DFT results

According to EV93, a sheet of Mo2Se3Te (P2/m) (1 layer) (remark: doubtful) has an electron affinity of 3.54 eV. According to PBEsol, the strontium platinum palladium phosphide Sr2Pt2Pd2P3 (No. 119) has a density of states within about 0.2 eV of the Fermi level of 0.411 states/eV per atom. At the DD-r2SCANH level, O-site Ge (site 3 of 4) in mullite-type Bi2Al4O9 (substitution level 1/18) shows a calculated widest gap near the Fermi level of 1.652 eV and a calculated gap between filled and empty levels of 1.150 eV. At the LDA level, the (10-10) surface of CaCuIn (P-62m) (6.4 Å film) shows a work function of 2.97 eV. At the SG4 level, a (110)-oriented surface of lanthanum ruthenium aluminum oxide LaRu2AlO6 (No. 31) (t_film = 8.9 Å) shows an electron affinity of 3.77 eV. At the LDA+U level, a (100)-oriented surface of manganese gold oxide MnAuO3 (No. 11) (t_film = 8.9 Å) (remark: not the ground state; doubtful: it includes the strain energy of another functional's geometry) shows a surface energy of 1.37 J/m2. At the vdW-DF-C09 level, neutral antisite Pb on the S sublattice in MgPbSSe (No. 10) (32-atom supercell, referenced to the pure elements) (remark: doubtful: it includes the strain energy of another functional's geometry) shows a formation energy of 4.18 eV. At the r2SCAN+rVV10 level, Pt-site Ir (site 1 of 4) in V-Pt-Ag compound V2Pt9Ag (No. 123) (substitution level 1/18) (remark: doubtful) shows a net spin moment of the cell of 4.115 μB. According to rVV10, a neutral Pd vacancy in palladium tin selenide PdSnSe3 (No. 12) (30-atom supercell, referenced to the pure elements) has a formation energy of 1.91 eV. At the PBEsol level, the (11-20) surface of Sr2NiGe (R3m) (8.4 Å film) shows a surface energy of 0.74 J/m2. At the BEEF-vdW level, Pt-site Li in Pt-Cu-Al compound Pt2CuAl (No. 123) (substitution level 1/16) shows a density of states within about 0.4 eV of the Fermi level of 0.218 states/eV per atom. In the lab, Ga2S3 (Cc) shows a band gap of 2.8 eV. According to HSE06+D3, gallium sesquisulfide (Ga2S3) (No. 36) has a calculated band gap of 2.79 eV. At the r2SCAN+SOC level, a neutral C vacancy (site 6 of 8) in TaSiC2 (No. 160) (48-atom supercell, referenced to the pure elements) (remark: doubtful: it includes the strain energy of another functional's geometry) shows a formation energy of 0.83 eV. At the HISS level, a (10-11)-oriented surface of Ir-Sn compound Ir3Sn4 (No. 166) (t_film = 10.7 Å) (remark: doubtful: it includes the strain energy of another functional's geometry) shows a surface energy of 1.24 J/m2. According to HSE12, CdHgZn2Te4 (Cm) has a calculated smallest direct gap of 1.547 eV. At the PBEsol+DMFT level, Ge-site Fe in alpha-germanium monotelluride (No. 160) (12.5% Fe doping) shows a largest lasting moment of a d shell in the paramagnet of 3.864 μB and a largest instantaneous moment of a d shell of 3.896 μB. At the r2SCAN+D3(BJ) level, a nanosheet of ZrSSe (No. 31) (3-layer-thick film) (remark: doubtful) shows an ionization energy of 6.18 eV. At the PBEsol+DMFT level, a (100)-oriented surface of Mn-Ga-Al compound MnGaAl2 (No. 139) (t_film = 7.5 Å) shows a largest lasting moment of a d shell in the paramagnet of 3.310 μB and a largest instantaneous moment of a d shell of 3.493 μB. According to PBEsol+D3, Cd2HgSeTe2 (010) (No. 36) (t_film = 3.9 Å) has an electron affinity of 3.75 eV. According to optB86b-vdW, the (001) surface of YS2 (P21/c) (11.6 Å film) has an electron affinity of 4.02 eV. Measurements on HfB2 (P6/mmm) find a work function of 3.83 eV. At the PBEsol level, the (10-11) surface of AlB2-type HfB2 (P6/mmm) (10.6 Å film) shows a work function of 4.35 eV. According to rVV10, a nanosheet of NbPo2H (No. 160) (3-layer-thick film) has an ionization energy of 4.44 eV. At the r²SCAN level, the (010) surface of K5H3F2 (C2/m) (7.7 Å film) shows a calculated band gap of 3.13 eV. According to HSE06, Cd2Sn2PAs3 (C2) has a hole mass (harmonic mean over directions) of 0.087 m_e.